Calculations on VMo2Se2Te4 (space group P3m1) with r2SCAN+SOC yield a largest on-site spin moment of 1.269 Bohr magnetons and a max. abs. orbital moment on a single atom of 0.012 Bohr magnetons.

With PBEsol+U+SOC, we obtain for Ca2MnI6 (space group R-3) a largest on-site spin moment of 4.601 Bohr magnetons and a max. abs. orbital moment on a single atom of 0.010 Bohr magnetons.

Calculations on GaCrCu2O4 (space group P-3m1) (parallel magnetic moments) with r2SCANh yield a largest on-site spin moment of 2.903 Bohr magnetons.

With PBEsol+SOC, we obtain for EuAgSF (space group P4/nmm) a largest on-site spin moment of 6.521 Bohr magnetons and a max. abs. orbital moment on a single atom of 0.326 Bohr magnetons.

Calculations on CoIrLaO6 (space group P312) with HSE yield a largest on-site spin moment of 1.534 Bohr magnetons.

Calculations on GdKTe2 (space group R-3m) (under uniaxial strain of +1.5% in the [1-100] direction) with PBEsol+U+SOC yield a largest on-site spin moment of 6.850 Bohr magnetons and a max. abs. orbital moment on a single atom of 0.004 Bohr magnetons.

Calculations on MnLa2CdO6 (space group R3) (R3 configuration, 71% heteroatomic pairs) with r2SCAN+rVV10 yield a largest on-site spin moment of 2.660 Bohr magnetons.

Calculations on SnMn2SeS2 (space group C2/m) (on the lattice of SnPt2SeS2) with HISS yield a largest on-site spin moment of 4.551 Bohr magnetons.

Calculations on V5MgO12 (space group C2) (under uniaxial strain of +1% in the [100] direction) with r²SCAN yield a largest on-site spin moment of 1.740 Bohr magnetons, an energy relative to the unstrained structure of 0.347 meV/atom and a uniaxial stress (tension positive) of 0.852 GPa.

Calculations on VTe2 (space group P-6m2) with r2SCAN+rVV10 yield a largest on-site spin moment of 1.233 Bohr magnetons.

With mBJ, we obtain for NiLaBaSbO6 (space group Cm) a largest on-site spin moment of 1.802 Bohr magnetons.

Calculations on CrMgRbI6 (space group P312) with HLE16 yield a largest on-site spin moment of 3.861 Bohr magnetons.

Calculations on RhNiCs2S4 (space group P2/c) with HSE yield a largest on-site spin moment of 1.246 Bohr magnetons.

Calculations on C8H32B6CrO2 (space group P2_1/c) (6 GPa) with DD-PBE0 (remark: not the ground state; doubtful: the run may have ended in a false, metastable or unconverged electronic or spin state) yield a largest on-site spin moment of 1.964 Bohr magnetons.

With PBEsol+SOC, we obtain for HCoOCl (space group P6_3mc) (parallel magnetic moments) a largest on-site spin moment of 2.554 Bohr magnetons and a max. abs. orbital moment on a single atom of 0.150 Bohr magnetons.

With LDA+U, we obtain for VSe (space group Cmcm) a largest on-site spin moment of 2.560 Bohr magnetons.

With CAM-B3LYP, we obtain for Co7Li4O16 (space group P2_1) a largest on-site spin moment of 2.994 Bohr magnetons.

Calculations on AgCoY2O6 (space group R-3) with BEEF-vdW (remark: doubtful) yield a largest on-site spin moment of 0.812 Bohr magnetons.

Calculations on CrSn2Te2F2 (space group P-4m2) (+1.5% biaxial strain parallel to (001)) with HSE (remark: not the ground state) yield a largest on-site spin moment of 3.870 Bohr magnetons.

Calculations on NiAg6O4 (space group P6_3mc) with r²SCAN yield a largest on-site spin moment of 1.770 Bohr magnetons.

Calculations on AuPd4Fe (space group Pmmm) (90° spin-spiral state) with LDA yield a largest on-site spin moment of 3.054 Bohr magnetons and an energy relative to the FM-initialized state of 55.77 meV per Fe atom.

With vdW-DF2, we obtain for VMgO3 (space group Cmcm) a largest on-site spin moment of 0.964 Bohr magnetons.

With HSE, we obtain for Mo2MnMgO8 (space group P2) (-0.5% biaxial strain parallel to (010)) a largest on-site spin moment of 4.535 Bohr magnetons, an energy relative to the unstrained structure of 0.528 meV/atom and an average in-plane stress (σxx + σyy)/2 (tensile > 0) of -1.308 GPa.

With GGA-PBEsol, we obtain for MnNiTe (space group R3m) (on the lattice of MnPdTe) a largest on-site spin moment of 4.041 Bohr magnetons.

Calculations on RhK2CsO2 (space group I4/mmm) ((001)-plane biaxial strain: +3%, cell clamped out of plane) with r²SCAN yield a largest on-site spin moment of 1.402 Bohr magnetons, an energy relative to the unstrained structure of 7.618 meV/atom and an average in-plane stress (σxx + σyy)/2 (tensile > 0) of 1.756 GPa.

Calculations on Ni3PO7 (space group R3m) with r²SCAN yield a largest on-site spin moment of 1.810 Bohr magnetons.

With LDA+U, we obtain for MnBa2B2O6 (space group C2/m) (opposite spins on successive (010) layers) a largest on-site spin moment of 4.607 Bohr magnetons.

With HISS, we obtain for OsS2I12 (space group C2/m) (remark: doubtful: the result may have an error that comes from the set-up or the analysis) a largest on-site spin moment of 1.585 Bohr magnetons.

Calculations on InMoMg2O6 (space group R3) (+1% biaxial strain parallel to (0001)) with LDA yield a largest on-site spin moment of 0.689 Bohr magnetons.

Calculations on CrLiSe2 (space group R-3m) with HSE yield a largest on-site spin moment of 3.158 Bohr magnetons.

With r²SCAN, we obtain for ordered Ba0.5Ca0.5CoO4 (space group C2) (keeping the BaCaIr2O8 lattice) a largest on-site spin moment of 1.408 Bohr magnetons.

Calculations on VTiCs4F10 (space group C2/m) (keeping the Rb4TiVF10 lattice) with HSE12s yield a largest on-site spin moment of 1.889 Bohr magnetons.